DFT results

a learned potential, on a structure that the potential relaxed and DFT didn't predicts that Ta<sub>4</sub>ScGe<sub>3</sub> (I4/mcm, tetragonal) has a V<sub>MLIP</sub> (MLIP-relaxed geometry, not DFT-relaxed) of 16.71 Å³/atom, a formation energy from a machine-learning potential on its own relaxed structure without DFT relaxation of -0.476 eV per atom and a ΔE<sub>MLIP</sub> vs. competing phases (MLIP-relaxed, not DFT-relaxed) of 79 meV per atom.

a learned potential, on a structure that the potential relaxed and DFT didn't gives Pd<sub>5</sub>MnB<sub>2</sub> (Pmn2<sub>1</sub>, orthorhombic) a V<sub>MLIP</sub> (MLIP-relaxed geometry, not DFT-relaxed) of 12.48 Å³/atom, a formation energy from a machine-learning potential on its own relaxed structure without DFT relaxation of -0.287 eV per atom and a ΔE<sub>MLIP</sub> vs. competing phases (MLIP-relaxed, not DFT-relaxed) of 79 meV per atom.

a learned potential, on a structure that the potential relaxed and DFT didn't predicts that Ni<sub>3</sub>DyLaP<sub>3</sub>O (P4/nmm, tetragonal) has a V<sub>MLIP</sub> (MLIP-relaxed geometry, not DFT-relaxed) of 14.93 Å³/atom, a formation energy from a machine-learning potential on its own relaxed structure without DFT relaxation of -1.528 eV per atom and a ΔE<sub>MLIP</sub> vs. competing phases (MLIP-relaxed, not DFT-relaxed) of 29 meV per atom.

a learned potential, on a structure that the potential relaxed and DFT didn't gives InNb<sub>2</sub>Zr<sub>2</sub> (P4/nmm, tetragonal) a V<sub>MLIP</sub> (MLIP-relaxed geometry, not DFT-relaxed) of 20.43 Å³/atom, a formation energy from a machine-learning potential on its own relaxed structure without DFT relaxation of -0.153 eV per atom and a ΔE<sub>MLIP</sub> vs. competing phases (MLIP-relaxed, not DFT-relaxed) of 48 meV per atom.

a learned potential, on a structure that the potential relaxed and DFT didn't gives GaHg<sub>2</sub>NaTe<sub>4</sub> (I-42m, tetragonal) a V<sub>MLIP</sub> (MLIP-relaxed geometry, not DFT-relaxed) of 33.39 Å³/atom, a formation energy from a machine-learning potential on its own relaxed structure without DFT relaxation of -0.427 eV per atom and a ΔE<sub>MLIP</sub> vs. competing phases (MLIP-relaxed, not DFT-relaxed) of 36 meV per atom.

a learned potential, on a structure that the potential relaxed and DFT didn't predicts that Hf6MoN7 (R-3) has a V<sub>MLIP</sub> (MLIP-relaxed geometry, not DFT-relaxed) of 11.34 Å³/atom, a formation energy from a machine-learning potential on its own relaxed structure without DFT relaxation of -1.671 eV per atom and a ΔE<sub>MLIP</sub> vs. competing phases (MLIP-relaxed, not DFT-relaxed) of 46 meV per atom.

a learned potential, on a structure that the potential relaxed and DFT didn't predicts that Ga<sub>2</sub>Pd<sub>6</sub>S<sub>9</sub> (F222, orthorhombic) has a V<sub>MLIP</sub> (MLIP-relaxed geometry, not DFT-relaxed) of 19.01 Å³/atom, a formation energy from a machine-learning potential on its own relaxed structure without DFT relaxation of -0.528 eV per atom and a ΔE<sub>MLIP</sub> vs. competing phases (MLIP-relaxed, not DFT-relaxed) of 45 meV per atom.

a learned potential, on a structure that the potential relaxed and DFT didn't predicts that CuGe<sub>4</sub>O<sub>7</sub> (Pmn2<sub>1</sub>, orthorhombic) has a V<sub>MLIP</sub> (MLIP-relaxed geometry, not DFT-relaxed) of 10.19 Å³/atom, a formation energy from a machine-learning potential on its own relaxed structure without DFT relaxation of -1.643 eV per atom and a ΔE<sub>MLIP</sub> vs. competing phases (MLIP-relaxed, not DFT-relaxed) of 118 meV per atom.

a learned potential, on a structure that the potential relaxed and DFT didn't predicts that CsTi2SbO6 (R3) has a V<sub>MLIP</sub> (MLIP-relaxed geometry, not DFT-relaxed) of 17.16 Å³/atom, a formation energy from a machine-learning potential on its own relaxed structure without DFT relaxation of -2.638 eV per atom and a ΔE<sub>MLIP</sub> vs. competing phases (MLIP-relaxed, not DFT-relaxed) of 40 meV per atom.

a learned potential, on a structure that the potential relaxed and DFT didn't gives SnYTe<sub>3</sub> (Cmc2<sub>1</sub>, orthorhombic) a V<sub>MLIP</sub> (MLIP-relaxed geometry, not DFT-relaxed) of 34.74 Å³/atom, a formation energy from a machine-learning potential on its own relaxed structure without DFT relaxation of -0.893 eV per atom and a ΔE<sub>MLIP</sub> vs. competing phases (MLIP-relaxed, not DFT-relaxed) of 80 meV per atom.

a learned potential, on a structure that the potential relaxed and DFT didn't gives CuZr<sub>4</sub>ScTe<sub>2</sub> (I4/mcm, tetragonal) a V<sub>MLIP</sub> (MLIP-relaxed geometry, not DFT-relaxed) of 20.43 Å³/atom, a formation energy from a machine-learning potential on its own relaxed structure without DFT relaxation of -0.583 eV per atom and a ΔE<sub>MLIP</sub> vs. competing phases (MLIP-relaxed, not DFT-relaxed) of 95 meV per atom.

a learned potential, on a structure that the potential relaxed and DFT didn't predicts that GaSi2As (R3m) has a V<sub>MLIP</sub> (MLIP-relaxed geometry, not DFT-relaxed) of 21.18 Å³/atom, a formation energy from a machine-learning potential on its own relaxed structure without DFT relaxation of -0.173 eV per atom and a ΔE<sub>MLIP</sub> vs. competing phases (MLIP-relaxed, not DFT-relaxed) of 58 meV per atom.